Formula & Symmetry & System & Method & Remark & Result & expt. \\
\hline
hexagonal Co₃GaMn₂ & P6₃/mmc & - & r2SCAN meta-GGA & - & magnetization M 2.13 μB per atom & - \\
orthorhombic GeO₄Ti & Cmmm & - & AFQMC on the volume (with the RPA's size correction) & - & V_0 (AFQMC) 9.87 Å³/atom; AFQMC volume correction -0.1 %; bulk modulus K calculated with AFQMC 235 GPa & - \\
orthorhombic Ca₃Sb₄Y₂ & Pnma & - & r2SCAN meta-GGA & - & magnetization M 0.00 μB per atom & - \\
cubic FeO₆Sb₃ & Ia3̄ & - & r²SCAN+U+rVV10 & - & magnetization M 0.00 μB per atom & - \\
beta-BiFeO3 & Pnma & - & HSE06 hybrid DFT & - & magnetization M 0.00 μB per atom & BiFeO3 (perovskite): saturation moment per atom 0.01 μB (in a saturating field, 5 K, weak ferromagnetism of canted antiferromagnet, epitaxial film, SQUID magnetometry) \\
ScTiCoPd4Pt & P4/mmm & - & r2SCAN meta-GGA & - & mass per unit volume 10.83 g/cc; formation energy ΔE_cp relative to the most competing phases 42 meV atom⁻¹; cohesive energy (E_coh) 5.16 eV per atom; DOS at the Fermi level 0.42 per eV per atom & - \\
monoclinic BFeMn & C2/c & - & r2SCAN meta-GGA & - & mean atomic volume 9.4 Å³/atom & - \\
monoclinic Cs₂InS₄Tl & C2 & - & G₀W₀@r²SCAN & - & minimum over k of E_c(k) − E_v(k) in r2SCAN-based G0W0 3.76 eV; r2SCAN-based G0W0 direct–fundamental gap difference 0.00 eV & - \\
monoclinic HfMn₂Te₄ & P2/m & - & HSE06 hybrid DFT & - & computed band-gap energy 0.59 eV & - \\
Cu3FeRh4O9 & P-6m2 & - & r²SCAN+U & the magnetic order is undecided & max. atomic moment 3.65 μB & - \\
orthorhombic As₂CdSr₂ & Cmc2₁ & - & r²SCAN+rVV10 & - & shear modulus of elasticity 28 GPa; E 69 GPa & - \\
monoclinic GeMnN₅Si₂ & Cm & - & r2SCAN meta-GGA & - & mass per unit volume 4.65 g/cc; formation energy ΔE_cp relative to the most competing phases 156 meV atom⁻¹; cohesive energy (E_coh) 5.18 eV per atom & - \\
monoclinic O₈V₄Y & P2₁/c & - & r2SCAN meta-GGA & - & shear modulus of elasticity 85 GPa; E 223 GPa & - \\
tetragonal CaO₄S & I4̄ & - & r2SCAN meta-GGA & - & mass per unit volume 2.98 g/cc; cohesive energy (E_coh) 4.99 eV per atom & CaO4S (Cmcm): cohesive energy 2887.8 kJ/mol (298 K, standard enthalpy of atomisation); CaO4S (anhydrite, Cmcm): density 2.98 g/cm³ (specific gravity) \\
tetragonal Bi₄In₃LiZn (110) & P4̄2m & - & r²SCAN+rVV10 & - & surface energy 0.45 J/m² & - \\
monoclinic Cd₂Cs₃NbS₆ & C2/c & - & r²SCAN+rVV10 & - & mean atomic volume 32.7 Å³/atom & - \\
tetragonal MoNb₁₁Sb₄ & P4̄m2 & - & r2SCAN meta-GGA & - & shear modulus of elasticity 94 GPa; E 241 GPa & - \\
tetragonal CMn₃Ti₅ & P4/mmm & - & GGA-PBEsol & - & shear modulus of elasticity 75 GPa; E 200 GPa & - \\
orthorhombic Se₄Tl₂W & Pnma & - & r2SCAN meta-GGA & - & magnetization M 0.00 μB per atom & - \\
monoclinic F₇FeGe & P2₁/c & - & r²SCAN+U+rVV10 & - & max. atomic moment 4.07 μB; saturation magnetization 0.00 T; ferromagnetic stabilization energy relative to the lowest competing magnetic order -91 meV per magnetic atom & - \\
tetragonal Al₄CuNi₃ (104) & P4/mmm & without spin polarization & r2SCAN meta-GGA & - & workfunction 4.79 eV & - \\
rhombohedral CuO₃V & R3c & - & r²SCAN+U+rVV10 & - & magnetization M 0.00 μB per atom & - \\
GdCu3O3 & Pccn & - & r2SCAN meta-GGA & - & computed minimum vertical gap between the valence and conduction bands 1.07 eV & - \\
tetragonal Ga₃O₆Y & P4₂/nmc & - & r2SCAN meta-GGA & - & heat of formation -2.51 eV per atom & - \\
monoclinic AgCoRuScSr & P2₁/m & - & r2SCAN meta-GGA & - & mean atomic volume 22.2 Å³/atom & - \\
triclinic O₄Ru₃ & P1̄ & - & r2SCAN meta-GGA & - & mass per unit volume 8.02 g/cc; formation energy ΔE_cp relative to the most competing phases 89 meV atom⁻¹; cohesive energy (E_coh) 5.26 eV per atom; DOS at the Fermi level 0.43 per eV per atom & - \\
Ba2SiP4 & I-42d & - & HSE06 hybrid DFT & - & computed minimum vertical gap between the valence and conduction bands 1.94 eV & - \\
tetragonal AlCa₃Ir₂MgNaO₁₂ & I4₁/a & - & r²SCAN, by a search for non-collinear orders & - & total magnetic moment allowing for noncollinear order 0.66 μB per formula unit & - \\
monoclinic MoO₃ & P2₁/c & - & r²SCAN+rVV10 & - & computed band-gap energy 2.08 eV & MoO3 (α): band gap 3.0 eV (approximate, reported values vary from 2.7 to 3.2 eV) \\
BaCrRuH6 & P43 & - & r2SCAN meta-GGA & - & mean atomic volume 11.4 Å³/atom & - \\
SrZnGa2S5 & Pca21 & - & r2SCAN meta-GGA & - & mass per unit volume 3.64 g/cc; formation energy ΔE_cp relative to the most competing phases 50 meV atom⁻¹; cohesive energy (E_coh) 3.88 eV per atom & - \\
monoclinic I₂O₂W & C2/c & - & r²SCAN+D4 & - & magnetization M 0.00 μB per atom & - \\